We ran r²SCAN on Zr2YN3 (P-3m1) and found that its density of states within about 0.2 eV of the Fermi level is 0.260 states/eV per atom.